trigonal LaZr₂N₃ in P3̄m1 was studied in DFT (r2SCAN), where its crystallographic density D_x equals 7.33 g/cm3, its energy relative to competing phases equals -6 meV atom⁻¹, its E_coh equals 6.78 eV atom⁻¹ and its density of states at the Fermi energy equals 0.29 per eV per atom.
Within DFT (r2SCAN), Mg2Zn14Ge16AsN31 in P1 (no spin) is found to have a crystallographic density D_x of 5.86 g/cm3 and an E_coh of 4.03 eV atom⁻¹.
tetragonal Ca₅In₂Pb₁₃ in P4/m was studied in DFT (r2SCAN), where its crystallographic density D_x equals 8.88 g/cm3, its energy relative to competing phases equals 11 meV atom⁻¹, its E_coh equals 2.99 eV atom⁻¹ and its density of states at the Fermi energy equals 0.41 per eV per atom.
Within DFT (r2SCAN), rhombohedral Zr₉Sn₃C₈ in R3̄m is found to have a crystallographic density D_x of 6.91 g/cm3, an energy relative to competing phases of 91 meV atom⁻¹, an E_coh of 6.89 eV atom⁻¹ and a density of states at the Fermi energy of 0.23 per eV per atom.